[r2SCAN+rVV10] Ta2MoReS4Te4 (Pm) (remark: doubtful: it includes the strain energy of another functional's geometry): energy of mixing from Mo3ReS4Te4 and Ta3ReS4Te4 in the Pm structure = -25.63 meV/atom